formula	space group	system	method	calculated electronic band gap [eV]
Ga2InY3La3Ge3	C2, #5	+3% biaxial strain in the (001) plane, other dimensions held	HSE	0.00
GeSi5C6	R3, #146	-	DD-r²SCANH	3.54
Al2In2AsSb3	P3m1, #156	-	LC-ωPBE	4.75
Na2O	Fm-3m, #225	-	HSE	3.53
CsKO2	C2/c	-	HSE	3.57
Ge5S2Se2Te	R3m, #160	-	HSE	0.48
MgCN2	R-3m, #166	-	HSE	5.05
half-Heusler BiPtSc	-	-	revM06	0.37
FeB-type HfSi	-	-	HSE12s	0.00
Sc2LiNaSe4	I-4, #82	-	DFT-LDA	2.36
GaScO3	R32, #155	-	HSE	5.74
Fe2La2Si2C	C2/m, #12	-	HSE	0.00